DFT results

* ordered Rb$_{0.2}$K$_{0.8}$At [#71]: r2SCAN+rVV10 mean Bader basin volume (Rb) 30.3 Å³, mean Bader basin volume (K) 23.7 Å³, mean Bader basin volume (At) 69.8 Å³
* Cs2AgErCl6 [Fm-3m]: r2SCAN+rVV10 mean Bader basin volume (Cs) 37.9 Å³, mean Bader basin volume (Ag) 18.5 Å³, mean Bader basin volume (Er) 13.9 Å³, mean Bader basin volume (Cl) 31.2 Å³
* Pd$_{2}$Ni$_{2}$TiZrHfAs$_{4}$ [#6]: r2SCAN mean Bader basin volume (Hf) 13.5 Å³, mean Bader basin volume (Zr) 13.8 Å³, mean Bader basin volume (Ti) 10.5 Å³, mean Bader basin volume (Ni) 13.0 Å³, mean Bader basin volume (Pd) 18.7 Å³, mean Bader basin volume (As) 20.7 Å³
* Co$_{4}$ZrHf$_{2}$Si$_{4}$ [#71]: r2SCAN mean Bader basin volume (Hf) 12.5 Å³, mean Bader basin volume (Zr) 13.8 Å³, mean Bader basin volume (Co) 12.9 Å³, mean Bader basin volume (Si) 15.4 Å³
* ordered Zr$_{0.5}$Ti$_{0.5}$Cu$_{2}$ [#123]: r2SCAN mean Bader basin volume (Zr) 14.7 Å³, mean Bader basin volume (Ti) 10.5 Å³, mean Bader basin volume (Cu) 15.0 Å³
* Mo$_{7}$Nb$_{9}$ [#221]: r2SCAN mean Bader basin volume (Nb) 15.5 Å³, mean Bader basin volume (Mo) 18.5 Å³
* TiNiPdCu [I-4m2]: r2SCAN mean Bader basin volume (Ti) 9.3 Å³, mean Bader basin volume (Ni) 13.0 Å³, mean Bader basin volume (Pd) 17.0 Å³, mean Bader basin volume (Cu) 12.4 Å³
* C$_{4}$H$_{13}$Cl$_{2}$N$_{5}$O$_{2}$ [#15]: r2SCAN+rVV10 mean Bader basin volume (C) 7.3 Å³, mean Bader basin volume (H) 2.8 Å³, mean Bader basin volume (O) 18.9 Å³, mean Bader basin volume (N) 15.4 Å³, mean Bader basin volume (Cl) 34.5 Å³
* AuSbSe [#8]: r2SCAN+rVV10 mean Bader basin volume (Au) 23.8 Å³, mean Bader basin volume (Sb) 24.3 Å³, mean Bader basin volume (Se) 25.0 Å³
* Pd$_{4}$CoTi$_{5}$ [#25]: r2SCAN mean Bader basin volume (Ti) 10.7 Å³, mean Bader basin volume (Co) 16.7 Å³, mean Bader basin volume (Pd) 20.2 Å³
* CoSmB$_{5}$O$_{10}$ [#14]: r2SCAN+U mean Bader basin volume (Sm) 14.6 Å³, mean Bader basin volume (Co) 9.8 Å³, mean Bader basin volume (B) 1.3 Å³, mean Bader basin volume (O) 12.3 Å³
* Al$_{4}$PtRh$_{2}$Ni [#166]: r2SCAN mean Bader basin volume (Ni) 16.2 Å³, mean Bader basin volume (Rh) 22.3 Å³, mean Bader basin volume (Pt) 23.8 Å³, mean Bader basin volume (Al) 5.3 Å³
* Zn$_{4}$Ca$_{5}$ [#14]: r2SCAN mean Bader basin volume (Ca) 17.3 Å³, mean Bader basin volume (Zn) 41.3 Å³
* La7Mo7O30 [R-3]: r2SCAN+U mean Bader basin volume (La) 17.5 Å³, mean Bader basin volume (Mo) 9.2 Å³, mean Bader basin volume (O) 13.1 Å³
* La2NiAg [P4/mmm]: r2SCAN mean Bader basin volume (La) 23.6 Å³, mean Bader basin volume (Ni) 22.9 Å³, mean Bader basin volume (Ag) 28.9 Å³
* C5H6N2O4 [C2/c]: r2SCAN+rVV10 mean Bader basin volume (C) 8.9 Å³, mean Bader basin volume (H) 5.5 Å³, mean Bader basin volume (O) 15.9 Å³, mean Bader basin volume (N) 6.7 Å³